| Formula | Case | Functional | Remark | Result |
|---|---|---|---|---|
| O dangling bond (backed by one Si) with added H near the interface of SiO2 on Si(001) (model 4) | 3.1 Å from interface 2 on the amorphous SiO₂ side | HISS | one site in one model; a lower structure may be missing; the same calculation in HSE06 missed its lab check | dissociation energy to release a free H atom with the Fermi level at the VBM of Si (positive if bound) 4.72 eV; dissociation energy to release a free H atom with the Fermi level at midgap of Si (positive if bound) 4.02 eV; binding energy relative to an isolated H atom with the Fermi level at the Si conduction band minimum (positive = bound) 3.31 eV |
| defect complex of an oxygen vacancy and an added hydrogen atom near the a-Al₂O₃/a-InGaZnO₄ heterointerface | 5.1 Å from interface 1 on the amorphous Al₂O₃ side | HISS | one site in one model; a nearby site is lower; a lower state of another sort isn't counted; a lower structure may be missing; not checked against measurements | binding energy with respect to atomic H (positive = exothermic binding) at EF = EC of amorphous InGaZnO₄ 3.33 eV |
| defect complex of an oxygen vacancy and an added hydrogen atom near the a-Al₂O₃/a-InGaZn₄O₇ heterointerface | 6.4 Å from interface 1 on the amorphous InGaZn₄O₇ side | HISS | one site in one model; the passivant doesn't stay bonded at the defect; includes a wider rearrangement of the stack; not checked against measurements | Eb(H) at constant q = +1 (vs. free H atom, Eb > 0 means bound) 3.84 eV; binding energy with respect to atomic H (positive = exothermic binding) at EF = EC of amorphous InGaZn₄O₇ 2.73 eV |
| Ti on In's site with added H near the interface of amorphous Al2O3 on amorphous In3GaZn2O8 | 2.3 Å into the amorphous In3GaZn2O8 from interface 1 | r²SCAN | one site in one model; not checked against measurements | H binding energy with EF at the valence band edge of a-In₃GaZn₂O₈ (free-atom reference, positive = bound) 4.43 eV; binding energy with respect to atomic H (positive = exothermic binding) at EF = EV + Eg/2 of amorphous In₃GaZn₂O₈ 3.83 eV; binding energy with respect to atomic H (positive = exothermic binding) at EF = EC of amorphous In₃GaZn₂O₈ 3.24 eV |
| defect complex of an oxygen vacancy and an added hydrogen atom near the a-SiO₂/a-InGaZnO₄ heterointerface | 2.2 Å from interface 2 on the amorphous InGaZnO₄ side | r²SCAN | one site in one model; the defect moves or rebonds away from this site; an unsure charge correction; a lower structure may be missing; the passivant doesn't stay bonded at the defect; includes a wider rearrangement of the stack; not checked against measurements | H binding energy with EF at the valence band edge of a-InGaZnO₄ (free-atom reference, positive = bound) 5.27 eV; binding energy with respect to atomic H (positive = exothermic binding) at EF = EV + Eg/2 of amorphous InGaZnO₄ 4.52 eV; binding energy with respect to atomic H (positive = exothermic binding) at EF = EC of amorphous InGaZnO₄ 3.76 eV |
| substitutional Sn at the In site with added H near the interface between amorphous Al₂O₃ and bixbyite In₂O₃(001) | in bixbyite In₂O₃, 3.7 Å from interface 1 | r²SCAN | one site in one model; not checked against measurements | H binding energy (relative to the isolated atom, positive means bound) with the electron chemical potential at the VBM of In₂O₃ (bixbyite) 3.79 eV; E_bind(H) (isolated-atom reference, exothermic positive, EF at midgap of bixbyite In₂O₃) 2.96 eV; E_bind(H) (isolated-atom reference, exothermic positive, EF = E_CBM of bixbyite In₂O₃) 2.12 eV |
| an O vacancy with added H near the interface of amorphous HfO2 on amorphous In3GaZn2O8 | 0.5 Å into the amorphous In3GaZn2O8 from interface 2 | r²SCAN | one site in one model; the defect moves or rebonds away from this site; a lower structure may be missing; the passivant doesn't stay bonded at the defect; includes a wider rearrangement of the stack; not checked against measurements | H binding energy with EF at the valence band edge of a-In₃GaZn₂O₈ (free-atom reference, positive = bound) 3.98 eV; binding energy with respect to atomic H (positive = exothermic binding) at EF = EV + Eg/2 of amorphous In₃GaZn₂O₈ 3.39 eV; binding energy with respect to atomic H (positive = exothermic binding) at EF = EC of amorphous In₃GaZn₂O₈ 2.80 eV |